We ran PBEsol on the (100) surface of GaB2P3 in Imm2, no. 44 (6.7 Å film) and found that its ionisation energy is 5.47 eV.
We ran HSEsol+SOC on the (010) surface of MgCdZnTe3 in Imm2, no. 44 (8.9 Å film) and found that its ionisation energy is 5.80 eV.
We ran PBEsol on the (100) surface of HfSe in I41md, no. 109 (10.6 Å film) and found that its ionisation energy is 3.92 eV.
We ran r²SCAN+rVV10 on the (110) surface of PbZrF6 in Cmme (12.5 Å film) and found that its ionisation energy is 8.76 eV.
We ran mBEEF on the (100) surface of In2GaAsSb2 in I-4m2, no. 119 (11.0 Å film) and found that its ionisation energy is 4.86 eV.
We ran HSE06 on the (001) surface of RhSbS in P213, no. 198 (12.0 Å film) and found that its ionisation energy is 5.26 eV.
We ran mTASK on the (110) surface of CeSiO4 in I41/amd (4.9 Å film) and found that its ionisation energy is 7.34 eV.
When a sheet of SnZnSSe is calculated with PBEsol (remark: doubtful), the ionisation energy is 5.54 eV.
We ran SCAN+rVV10 on the (10-10) surface of YbAuSb in P63mc, no. 186 (8.1 Å film) (remark: 4f levels left out) and found that its ionisation energy is 4.47 eV.
When the (010) surface of LaAlO3 in C2/c, no. 15 (9.8 Å film) is calculated with PBEsol+D3, the ionisation energy is 5.27 eV.
When the (100) surface of Cs2CuBrCl6 in I4/mmm, no. 139 (11.2 Å film) is calculated with HSE06, the ionisation energy is 7.39 eV.
When a sheet of Sb6S4Te5 in Cm, no. 8 (2 layers) is calculated with rVV10 (remark: doubtful), the ionisation energy is 5.10 eV.
When the (100) surface of AgCuS in Pnma, no. 62 (15.9 Å film) is calculated with r2SCAN, the ionisation energy is 3.39 eV.
When a sheet of GeSe is calculated with TASK (remark: doubtful), the ionisation energy is 5.87 eV.
When the (110) surface of InGaAsSb in P2221 (13.0 Å film) is calculated with r²SCAN+rVV10+SOC, the ionisation energy is 4.83 eV.
When the (001) surface of Ca2MoN3 in P-1, no. 2 (11.8 Å film) is calculated with HSE06, the ionisation energy is 4.73 eV.
We ran HISS on the (001) surface of Mg2C3 in Pnnm, no. 58 (7.4 Å film) and found that its ionisation energy is 4.31 eV.
We ran HSE06 on the (010) surface of SrInClBr2 in P21/m, no. 11 (7.1 Å film) and found that its ionisation energy is 6.12 eV.
When the (11-20) surface of HgPbO3 in R-3, no. 148 (11.6 Å film) is calculated with SCAN, the ionisation energy is 6.79 eV.
When the (010) surface of orthorhombic BiVO4 (17.8 Å film) is calculated with r²SCAN+rVV10, the ionisation energy is 7.65 eV.
We ran r²SCAN+SOC on the (100) surface of Cd2Zn3S5 in C2, no. 5 (17.6 Å film) and found that its ionisation energy is 5.84 eV.
We ran TASK on a sheet of PbB2O3F2 in P31m, no. 157 (1 layer) (remark: doubtful) and found that its ionisation energy is 11.49 eV.
We ran r2SCAN on a sheet of ThOHCl in R-3m (3 layers) and found that its ionisation energy is 8.03 eV.
We ran HISS on the (100) surface of Li2MnTeO6 in C2 (4.7 Å film) and found that its ionisation energy is 7.82 eV.
We ran r²SCAN+D4 on the (010) surface of AgBi2O3F in P21/m (8.9 Å film) and found that its ionisation energy is 5.04 eV.
We ran PBEsol on As substituting for O (next to 2 Ge and 1 Pd) in a sheet of Pd2GeO6 (1 in 30) (remark: doubtful) and found that its ionisation energy is 6.95 eV.
We ran sX-LDA on the (100) surface of Na2CN2 in C2/m, no. 12 (9.5 Å film) and found that its ionisation energy is 4.79 eV.
When a (11-20) film of MgCd2HgTe4 (about 9 Å thick, with Se for the outermost Te) is calculated with HSE06, the ionisation energy is 5.95 eV.
When the (110) surface of In2SnSe in I-42d, no. 122 (6.7 Å film) is calculated with LDA, the ionisation energy is 4.59 eV.
When a sheet of PdP2S6 in C2, no. 5 (1 layer) is calculated with r2SCAN, the ionisation energy is 6.39 eV.
When a sheet of SrPb2O2Cl2 in C2/m (2 layers) is calculated with TASK, the ionisation energy is 6.19 eV.
When the (010) surface of BaSr5O6 in C2/m (5.5 Å film) is calculated with HSE06, the ionisation energy is 3.44 eV.